Calculations on a sulfur dopant on a phosphorus site in Rh₉La₃P₂ (P3̄m1) (1 in 4) with PBEsol yield a ΔE_sub of 0.79 eV.

With r2SCAN, we obtain for Si substituting for Al in Hf3AlN (Cmcm) (1 in 6) a ΔE_sub of -0.80 eV.

Calculations on Zn substituting for Ag in Co2AgAl (P-6m2) (1 in 9) with PBEsol yield a ΔE_sub of -0.89 eV.

With LDA, we obtain for a gallium dopant on a lead site in Pb₃Ca₅ (P6₃/mcm) (1 in 12) a ΔE_sub of 0.82 eV.